{"formula": "InTlSrBaI6", "sg": "R3", "xc": "MS2", "remark": "doubtful: it includes the strain energy of another functional's geometry", "heat of formation [eV atom⁻¹]": -1.39}
{"formula": "MnPbAg2Cl6", "sg": "R-3", "xc": "r2SCAN+rVV10", "heat of formation [eV atom⁻¹]": -1.17}
{"formula": "CuAgLa2", "sg": "Pmc2_1", "xc": "MACE-MPA-0 (machine-learned potential)", "heat of formation [eV atom⁻¹]": -0.20}
{"formula": "ZrHf2S3Se3", "sg": "Cm", "xc": "r2SCAN+D3(BJ)", "heat of formation [eV atom⁻¹]": -1.72}
{"formula": "HfPt4S4Se6", "sg": "C2/m", "xc": "optB88-vdW", "remark": "doubtful: it includes the strain energy of another functional's geometry", "heat of formation [eV atom⁻¹]": -0.67}
{"formula": "bixbyite In2O3", "xc": "LDA", "remark": "doubtful: it includes the strain energy of another functional's geometry", "heat of formation [eV atom⁻¹]": -1.91, "lab value": "formation enthalpy -925.79 kJ/mol (cubic, 298.15 K)"}
{"formula": "Ga4RhLaSiGe", "sg": "P4mm", "xc": "PBEsol", "heat of formation [eV atom⁻¹]": -0.54}
{"formula": "ZrU3S4Se4", "sg": "Pm", "xc": "r2SCAN", "heat of formation [eV atom⁻¹]": -1.68}
{"formula": "MnFe5CoNi5", "sg": "P4mm", "xc": "SevenNet-0 (machine-learned potential)", "heat of formation [eV atom⁻¹]": -0.05}
{"formula": "HfCs2Cl4Br2", "sg": "C2/m", "xc": "PET-MAD-S 1.6 (machine-learned potential)", "heat of formation [eV atom⁻¹]": -2.24}
{"formula": "Ti4SnTe8", "sg": "F-43m", "xc": "r2SCAN", "remark": "doubtful", "heat of formation [eV atom⁻¹]": -0.72}
{"formula": "Al8GaScN10", "sg": "C2/m", "xc": "r2SCAN", "heat of formation [eV atom⁻¹]": -1.41}
{"formula": "ordered Mg0.5Hg0.5S", "sg": "R-3m", "xc": "r2SCAN+D3(BJ)", "remark": "doubtful: it includes the strain energy of another functional's geometry", "heat of formation [eV atom⁻¹]": -0.93}
{"formula": "Al8P5Bi2As", "sg": "Pm", "xc": "PBEsol+D3(BJ)", "remark": "doubtful: it includes the strain energy of another functional's geometry", "heat of formation [eV atom⁻¹]": -0.26}
{"formula": "Rh4Cr3", "sg": "C2/m", "xc": "PBEsol", "heat of formation [eV atom⁻¹]": -0.02}
{"formula": "Cd2BaRb2SeS3", "sg": "Cm", "xc": "HSE06", "heat of formation [eV atom⁻¹]": -1.26}
{"formula": "Nb2O2F3", "sg": "C2/c", "xc": "SevenNet-0 (machine-learned potential)", "heat of formation [eV atom⁻¹]": -2.68}
{"formula": "Sc2Se3", "sg": "Fddd", "xc": "MACE-MPA-0 (machine-learned potential)", "heat of formation [eV atom⁻¹]": -1.72}
{"formula": "Zr2Ti3Si4", "sg": "P21/c", "xc": "MACE-MPA-0 (machine-learned potential)", "heat of formation [eV atom⁻¹]": -0.93}
{"formula": "Zr5Cu2Al", "sg": "I4/mmm", "xc": "r2SCAN+D3(BJ)-ATM+SOC", "remark": "doubtful: it includes the strain energy of another functional's geometry", "heat of formation [eV atom⁻¹]": -0.21}
{"formula": "ordered ZnTe0.25Se0.75", "sg": "I4mm", "xc": "rVV10", "heat of formation [eV atom⁻¹]": -0.44}
{"formula": "Zr6NO2", "sg": "Pnnm", "xc": "r2SCAN", "heat of formation [eV atom⁻¹]": -1.77}
{"formula": "HgCd3S3Se", "sg": "Cm", "xc": "vdW-DF2", "remark": "doubtful: it includes the strain energy of another functional's geometry", "heat of formation [eV atom⁻¹]": -0.49}
{"formula": "PdMoTa2", "sg": "P4/mmm", "xc": "r2SCAN-L", "remark": "doubtful: it includes the strain energy of another functional's geometry", "heat of formation [eV atom⁻¹]": -0.17}
{"formula": "Al2GeTe", "sg": "I-42d", "xc": "HSE06", "heat of formation [eV atom⁻¹]": -0.28}
{"formula": "ordered In0.625Ga0.375S", "sg": "Cm", "xc": "PET-OMat-S+D3(BJ) (machine-learned potential)", "heat of formation [eV atom⁻¹]": -0.63}
{"formula": "Pd4Cd3Ag2", "sg": "Immm", "xc": "MACE-MPA-0 (machine-learned potential)", "heat of formation [eV atom⁻¹]": -0.25}
{"formula": "Zn3Ta2O8", "sg": "C2/c", "xc": "WC", "remark": "doubtful: it includes the strain energy of another functional's geometry", "heat of formation [eV atom⁻¹]": -2.41}
{"formula": "La4SeS3O4", "sg": "Cm", "xc": "vdW-DF2", "remark": "doubtful: it includes the strain energy of another functional's geometry", "heat of formation [eV atom⁻¹]": -2.88}
{"formula": "Ac2SiBr2", "sg": "P-3m1", "xc": "rVV10", "heat of formation [eV atom⁻¹]": -1.54}
{"formula": "Co6Ge2Si", "sg": "P-62m", "xc": "PBEsol", "heat of formation [eV atom⁻¹]": -0.24}
{"formula": "Ag3RbSe2", "sg": "P-3m1", "xc": "MS2", "remark": "doubtful: it includes the strain energy of another functional's geometry", "heat of formation [eV atom⁻¹]": -0.37}